Calculated properties

antipolar orthorhombic Pbca Hf0.5Zr0.5O2 with a calcium cation fraction of 3.12% and a compensating oxygen-vacancy concentration of 1.56% of O sites, on a (001) polar-phase template at +2% epitaxial strain, in its own energetically favored orientation, one Zr16Hf15CaO63 quasirandom configuration | HSE06 on r2SCAN+rVV10 geometries (remark: not checked against measurements) | calculated bandgap (counting any defect levels): 5.54 eV
Si2CN4 in Aea2, aluminum-on-silicon substitution, chemical potentials referenced to the elemental phases | HSE06 hybrid DFT (remark: a lower state may be missing; not checked against measurements) | formation energy with the Fermi level at midgap: -0.28 eV | thermodynamically stable charge state at E_F = E_VBM + E_g/2: -1 e | defect formation energy at the valence band maximum (q = +1): 2.00 eV | defect formation energy at the valence band maximum (q = 0): 2.00 eV | defect formation energy at the valence band maximum (q = -1): 2.62 eV
C in Fd-3m, substitutional yttrium dopant | r2SCAN with HSE06 band edges (remark: this method missed its lab check) | minimum stable charge state: -1 e
perovskite-phase SrHfO3 with 1 nitrogen and 1 fluorine co-substituted for oxygen in every 8 formula units, most stable configuration found, fully relaxed, P1 symmetry, pseudocubic a ≤ b ≤ c, clamped single-domain values at 0 K | DFT-LDA (remark: the same calculation in r2SCAN+rVV10 missed its lab check) | smallest eigenvalue of the static dielectric tensor: 24.9 | intermediate principal static dielectric constant: 27.4 | static dielectric constant ε_s (largest principal component): 28.1
gas-phase reaction e + YOCl → YCl + O⁺ + 2e | ωB97M-V//ωB97X-D3(BJ) (remark: not checked against measurements) | thermochemical threshold at 0 K: 20.27 eV
ZnInGaO4 in R3m, iridium-on-gallium substitution | r2SCAN meta-GGA | QTAIM charge of the Ir atom with the defect in the +3 charge state: 2.08 e | QTAIM charge of the Ir atom with the defect in the +2 charge state: 1.92 e | QTAIM charge of the Ir atom with the defect in the +1 charge state: 1.69 e | QTAIM charge of the Ir atom with the defect in the 0 charge state: 1.36 e | QTAIM charge of the Ir atom with the defect in the -1 charge state: 0.95 e
amorphous In-Ga-Zn oxide (In:Ga:Zn = 2:1:2), Zn atom (bonded to 4 O at 1.91 to 2.10 Å), defect-free, quenched sample 3 | r2SCAN with semicore states (remark: such values missed their lab check; a learned potential made the glass) | ⁶⁷Zn quadrupolar coupling constant C_Q: 25.8 MHz
the reaction Mo(CH2CCH2)* → Mo* + CH2CCH2* on Mo(321) | r2SCAN+rVV10//rev-vdW-DF2 (remark: this method puts whole depositions too far uphill) | energy of reaction with all species adsorbed separately: 0.01 eV
rocksalt-structured Al0.67Sc0.33N with substitutional Y at a cation fraction of 12.5%, no applied stress, one SQS realization with cell contents Al26Sc16Y6N48 | HSE06 on r2SCAN+rVV10 geometries (remark: the same calculation in r2SCAN+rVV10 missed its lab check) | ΔE vs. wurtzite (B4): 146.1 meV per formula unit
Cr-substituted polar orthorhombic Hf0.5Zr0.5O2 with Cr on 6.25% of cation sites and 1.56% of the O sites vacant to compensate it, zero pressure, single Hf15Zr15Cr2O63 SQS realization, uniform (no nucleation or domain walls) switching through the tetragonal phase | r2SCAN+rVV10 (remark: the tetragonal structure is distorted) | mean anion–cation relative displacement: 0.528 Å | effective charge of an anion over its travel: -1.93 e
Cl-terminated Si0.5Ge0.5(100)-(2×1) surface with one Cl per dimer atom, etch step (*Si)2(*SiCl)GeCl + Cl2(g) → (*Si)2GeCl2 + *SiCl2 (Cl2 breaking the Ge-Si dimer bond), reactant-state bonds at one Ge centre: r(Ge–Cl) = 2.16 Å, r(Ge–Si) = 2.40/2.41/2.46 Å, cell area = 1.22 nm² | RPBE//r2SCAN+rVV10 (remark: not checked against measurements; one random arrangement of the alloy) | pre-reaction adsorption energy, negative for a bound state: 0.11 eV | E(product) − E(separated reactants): -0.02 eV | reaction energy from the separated reactants to the product, at the best site found: -0.09 eV
gaseous Si3NH9 (SMILES [SiH3]N([SiH3])[SiH3]), from the crystal with space group P-1, 2 formula units per primitive cell | rev-vdW-DF2 | dipole moment: 0.00 D | lowest harmonic frequency ω_min: 79 1/cm | mean Si-N bond length: 1.745 Å
adsorbate-free anatase TiO2(101), top Ti atom (originally bonded to 5 O) carrying 2 hfac (the surface has 2 H on its O atoms), periodic surface cell, 1.55 nm² in area | r2SCAN+rVV10 (remark: a state may be metastable; crowded by its periodic images) | Ti Bader charge: 2.35 e | total Bader charge on the ligands: -1.44 e | Δz(Ti), outward positive: 0.19 Å | shortest titanium–surface bond length: 1.85 Å | number of remaining Ti–surface bonds: 4
gas-phase dissociative ionization e⁻ + ZnEt(OtBu) → ZnEt + OtBu⁺ (rearranged) + 2 e⁻ | B2GP-PLYP-D3(BJ)//ωB97X-D3(BJ) (remark: not checked against measurements) | thermochemical threshold at 0 K: 9.66 eV
NH(ads) on CoSi(100), mixed Co–Si termination, slab area 1.17 × 10⁻¹⁴ cm² per cell | optB88-vdW//rev-vdW-DF2 (remark: not checked against measurements; the surface itself rearranges; at best metastable in rev-vdW-DF2) | average formation energy per adsorbate at a coverage of 15.4 nm⁻², relative to gas-phase NH3 and H2: 0.41 eV | average formation energy per adsorbate at a coverage of 16.2 nm⁻², relative to gas-phase NH3 and H2: 0.44 eV | average formation energy per adsorbate at a coverage of 17.1 nm⁻², relative to gas-phase NH3 and H2: 0.49 eV
NO2⁻ + O dissociation channel of electron attachment to an isolated NO3 molecule, parent molecule: the neutral radical of the nitrato ligand | B2GP-PLYP-D3(BJ)//ωB97X-D3(BJ) (remark: not checked against measurements) | thermochemical threshold at 0 K: -0.25 eV
dissociative ionization of gas-phase BCl(OH) by electron impact to give B(OH)⁺ + Cl + 2e⁻ | r2SCAN-D4//ωB97X-D3(BJ) (remark: not checked against measurements) | thermochemical threshold at 0 K: 12.89 eV
BC(ads) on TaSi2(10-12) with Si termination | rev-vdW-DF2 | q_Bader(ads): -2.02 e | ΔΦ (after minus before adsorption) at one adsorbate per 1.53 nm²: 0.03 eV | highest harmonic vibrational frequency of the adsorbate: 1070 1/cm
substitutional O on the S sublattice next to an adjacent V_S in the same S sublayer of unsupported monolayer 2H-MoS2 | HSE06 hybrid DFT (remark: a lower bound, as the guest's own compounds aren't counted; not checked against measurements) | energy of formation when neutral, molybdenum-rich, taking oxygen from O2 gas: -1.04 eV | energy of formation when neutral, sulfur-rich, taking oxygen from O2 gas: 1.88 eV
silicon-doped SnO2 (space group P42/mnm) with 6.25% of the tin substituted (1.7×10²¹ dopant atoms/cm³), neutral dopants in a periodic supercell, undoped r2SCAN lattice parameters, without SOC | HSE06 on r2SCAN geometries (remark: not checked against measurements) | doping shift ΔE_v of the lowest-energy component of the split VB edge: -0.362 eV | spectral weight of the lowest sublevel of the split valence band edge: 8 % | energy of the second-lowest VBM-derived level in the doped crystal relative to the undoped VBM: 0.198 eV | spectral weight (SW) of the second lowest of the levels split from the top of the valence band: 87 %
bare monoclinic HfO2(-111), band of the antisymmetric deformation of CH3 bonded to N (the lower in wavenumber of 2 such; 2 modes per cell) at the reacting site after the step SiMe3(NMe2) → SiMe3* + NMe2*, 1.3 nm² cell | DFT (PBEsol) (remark: such values missed their lab check in r2SCAN+rVV10; the product may have lower forms) | intensity-weighted average harmonic wavenumber: 1401 1/cm
benzene adsorbed on α-cristobalite SiO2(101) with 4.9 single silanols per nm², 0.61 intact molecules per nm² | HSE06-D3//r2SCAN+rVV10 (remark: the same calculation in r2SCAN+rVV10 missed its lab check) | E_ads (negative for stable adsorption): -0.60 eV
reaction Al(CH3CH(CH2)CH3)I2* → AlI2* + CH3CH(CH2)CH3* on Al-terminated θ-CuAl2(001) | RPBE//rev-vdW-DF2 | activation energy from the adsorbed reactant: 1.01 eV | apparent activation energy relative to the gas-phase reactant: 0.06 eV
native-oxide model for ruthenium consisting of a disordered RuO2 layer on Ru(0001) with 3.8 OH per square nanometre, reaction [C2H3O2]* + Ru(tmm)(CO)3 → [C2H3O2]Ru(tmm)(CO)2* + CO (Ru(tmm)(CO)3 = tricarbonyl(trimethylenemethane)ruthenium) at a full inhibitor layer of acetic acid (bound by AcOH + OH* → C2H3O2* + H2O; 3.8 per nm²), 1.57 nm² of surface per supercell | r2SCAN+rVV10 (remark: an unconfirmed saddle; one patch of a glass that a learned potential made) | Ru–O distance between the reacting atoms in the transition state: 2.65 Å | Ru–C distance between the reacting atoms in the transition state: 2.72 Å